Simulation summary

We ran r²SCAN on the (100) surface of MnCo (Pm-3m) (ending in Co over Mn) and found that its E_vac − EF is 4.2 eV.